According to phonons alone in r2SCAN, at 300 K, V2NbB4 (Immm, orthorhombic) has a r2SCAN electron mean free path at 300 K, including any spin-orbit correction of 9.0 nm and a resistivity due to electron-phonon scattering at 300 K of 13.02 micro-ohm cm.

According to DFT-r2SCAN, Sm3CuO (Cmcm) has a formation energy per atom of -1.31 eV per atom.

According to DFT-r2SCAN, a (121)-oriented Gd2AsO5 surface (P4/n, tetragonal) has a VBM depth below vacuum of 5.91 eV.

At the DFT-r2SCAN level, Nb8LiO10 (I4_1/amd, tetragonal) shows a compression modulus of 172 GPa.

At the DFT-r2SCAN level, Cu8Sc3Li (R3m, rhombohedral) shows a minimum over directions of the phonon-limited resistivity ρ at 300 K (r2SCAN, with SOC correction if any) of 26.72 micro-ohm cm.

According to DFT-r2SCAN, YCuSn2 (Cmcm) has a magnetization M of 0.00 μB per atom.

According to r2SCAN+U with independent particles and r2SCAN+U's gap, rhombohedral bismuth ferrite (R3c, rhombohedral) (gap: own, wavelength: 193, thickness: 500) has a spread of the absorption onset energy E_onset between polarisations of 0.01 eV, an absorption coefficient at 193 nm of 119.12 per μm, a photovoltaic efficiency limit for an absorber thickness of 500 nm of 8.1 % and a high-frequency dielectric constant ε_∞ in the independent-particle approximation of 6.76.

According to Boltzmann equation in PBEsol, Ce4NaS5 (I4/m, tetragonal) (temperature: 300) (remark: relaxed again to a volume 9% smaller than its try's) has an average phonon linewidth-to-frequency ratio at 300 K from the Boltzmann transport equation with PBEsol of 0.92 % and an interband tunnelling share of κ_lat at 300 K (Boltzmann equation, PBEsol functional) of 0.18 %.

At the r2SCAN+rVV10 level, the (102) surface of RaY2O2 (I4/mmm) shows a vacuum work function of 2.69 eV.

According to DFT-r2SCAN, NbHfC2 (R-3m, rhombohedral) has a spread of SC gap Δ(k) over the FS, r2SCAN of 34 %, an intrinsic coherence length ξ_0 from r²SCAN of 98 nm, a defect-free London length λ_L with the r2SCAN functional of 43 nm, a r2SCAN-calculated λ × mean-squared phonon energy of 1286 meV² and an α²F-weighted log-average phonon energy from r2SCAN of 30.8 meV.

At the r2SCAN+rVV10, from the Fermi surface level, CaIn4 (C2/m) shows a ⟨ω_p⟩ of 3.51 eV.

According to r2SCAN+DMFT at 600 K with a fixed double counting, paramagnetic, from the conductivity under 0.5 eV, FeCo6 (R-3) (double counting: fixed, bands: r2scan, kelvin: 600, wavelength: 5000) has a plasma energy from the DMFT conductivity integrated up to 0.5 eV of 6.70 eV.